Calculated properties

Ca1 Cd1 O4 Zn2 in Amm2, No. 38 (-1.5% biaxial strain in the (010) plane) was studied in DFT (PBEsol), where its me* equals 0.21 m_0.